Crystal & Method & Nickel-nitrogen distance in the activated complex (bond being broken) [Å] & abs(ν_imag) at the TS, rigid slab [cm-1] & net Bader charge of the adsorbate at the transition state [e] & ΔZPE‡ (forward) [eV] \\
\hline
fragmentation of Ni(CH3N(CH2)CH2CH2N(CH3)CH3)Cl2 into NiCl2 and CH3N(CH2)CH2CH2N(CH3)CH3 (all adsorbed) on the aluminum-terminated (100) facet of NiAl & rev-vdW-DF2 & 3.78 & 274 & -3.39 & -0.10 \\